Crystal	Case	Theory	Remark	Minimum H(molecule)–Co(surface) distance [Å]	Height of the precursor Co atom above the topmost heavy atom of the undisturbed layer [Å]	net QTAIM (Bader) charge of the adsorbed species [e]
bare Co(0001) slab	bis(cyclopentadienyl)cobalt adsorbed on a full inhibitor layer of aniline (bound by aniline → C6H6N* + ½ H2; 2.0 per nm²), 1.47 nm² cell	r2SCAN+rVV10	the inhibitors move aside, over an unknown barrier	2.74	2.8	0.06